Computed values

B in-diffusion saddle point for the Si termination of PtSi(011), axes b < a < c, 1.3 B atoms/nm², between its most stable site on the surface and that up to 2.37 Å deep / rev-vdW-DF2 (remark: the saddle leads to a state with a displaced host atom) / height of the boron atom over the uppermost atoms of the pristine surface -0.72 angstrom / d_min(B–Si) 2.04 angstrom / d_min(B–Pt) 2.08 angstrom / Bader charge on B -0.34 e